{"compound": "Nd4Ni2PbSb3", "space_group": "Cmm2, orthorhombic", "method": "r²SCAN", "volume [Å³/atom]": 27}
{"compound": "HLiPd", "space_group": "P4/mmm, tetragonal", "method": "r²SCAN", "volume [Å³/atom]": 10}